We ran DFT (r2SCAN) on an O atom (bonded to 1 In, 1 Ga and 1 Zn; 3.85 Å from the defect) at interstitial H (charge -1; as a hydroxyl; nearest metals Ga at 2.4 Å, Zn at 2.5 Å, Zn at 2.9 Å, Zn at 2.9 Å and Ga at 3.1 Å) in a-InGaZnO4 obtained at a quenching rate of 3 K ps⁻¹ (remark: such values missed their lab check; a learned potential made the glass; metals trap two of the electrons, and in HSE06 such forms are almost never as stable as charge +1; the sign means little, as η is near 1) and found that its ¹⁷O quadrupole coupling C_Q (eQV_zz/h) is 3.91 MHz and its asymmetry parameter η of the electric field gradient tensor is 0.92. When an O atom (bonded to 4 Zn; to 3 Zn without the defect; 3.45 Å from the defect) at an O vacancy (charge 0; the missing O was bonded to 2 In and 2 Zn; nearest metals In at 2.0 Å, In at 2.2 Å, Zn at 2.6 Å, Zn at 3.1 Å and In at 3.7 Å) in amorphous oxide with a metal composition of In:Ga:Zn = 2:1:2 is calculated with LAK on r2SCAN geometries (remark: such values missed their lab check; a learned potential made the glass; it may ionize in a larger cell), the ¹⁷O quadrupole coupling C_Q (eQV_zz/h) is 3.76 MHz. When an O atom (bonded to 1 In and 3 Zn; 3.14 Å from the defect) at interstitial H (charge +1; as a hydroxyl; nearest metals In at 2.6 Å, In at 2.8 Å, Ga at 2.8 Å, In at 2.9 Å and Ga at 3.1 Å) in amorphous In-Ga-Zn oxide (In:Ga:Zn = 2:1:1) is calculated with HSE06 on r2SCAN geometries (remark: such values missed their lab check; a learned potential made the glass), the ¹⁷O quadrupole coupling C_Q (eQV_zz/h) is -3.51 MHz. We ran LAK on r2SCAN geometries on an O atom (bonded to 3 In; to 3 In and 1 Zn without the defect; 2.66 Å from the defect) at an O vacancy holding one H (charge +1; as H on metal; the missing O was bonded to 2 In and 2 Zn; nearest metals Zn at 1.9 Å, In at 2.1 Å, In at 2.9 Å, Zn at 3.1 Å and Ga at 3.1 Å) in amorphous oxide with a metal composition of In:Ga:Zn = 3:1:2 (remark: such values missed their lab check; a learned potential made the glass; the sign means little, as η is near 1) and found that its ¹⁷O quadrupole coupling C_Q (eQV_zz/h) is -3.42 MHz. We ran LAK on r2SCAN geometries on an O atom (bonded to 4 Zn; 3.49 Å from the defect) at an O vacancy (charge 0; the missing O was bonded to 4 Zn; nearest metals Zn at 1.5 Å, Zn at 1.8 Å, Zn at 2.0 Å, Zn at 2.4 Å and Zn at 3.2 Å) in indium zinc oxide (amorphous, 1 In per 5 Zn) (remark: such values missed their lab check; a learned potential made the glass) and found that its ¹⁷O quadrupole coupling C_Q (eQV_zz/h) is 3.00 MHz. We ran DFT (r2SCAN) on an O atom (bonded to 3 In at 2.03 to 2.16 Å) in amorphous oxide with a metal composition of In:Ga:Zn = 10:1:1 (sample 2, generated by quenching, no defect introduced) (remark: such values missed their lab check; a learned potential made the glass) and found that its ¹⁷O quadrupole coupling C_Q (eQV_zz/h) is 5.13 MHz and its asymmetry parameter η of the electric field gradient tensor is 0.42. When an O atom (bonded to 2 In and 1 Zn; 2.95 Å from the defect) at interstitial H (charge -1; as H on metal; nearest metals In at 1.9 Å, In at 2.0 Å, In at 2.2 Å, Zn at 2.9 Å and In at 3.5 Å) in amorphous In-Ga-Zn oxide (In:Ga:Zn = 5:1:6) is calculated with DFT (r2SCAN) (remark: such values missed their lab check; a learned potential made the glass; usually not the lowest form at this charge; includes a lasting rearrangement of the glass), the ¹⁷O quadrupole coupling C_Q (eQV_zz/h) is 4.87 MHz and the asymmetry parameter η of the electric field gradient tensor is 0.80. We ran r2SCAN with semicore states on an O atom (bonded to 1 In, 1 Ga and 2 Zn at 1.91 to 2.25 Å) in amorphous oxide with a metal composition of In:Ga:Zn = 4:2:3 (sample 6, generated by quenching, no defect introduced) (remark: such values missed their lab check; a learned potential made the glass) and found that its ¹⁷O quadrupole coupling C_Q (eQV_zz/h) is -2.62 MHz.